| Compound | Space group | Theory | Elastic stiffness constant C$_{44}$ [GPa] |
|---|---|---|---|
| MgHgSeTe | #160 | SevenNet-0 (machine-learned potential) | 11.56 |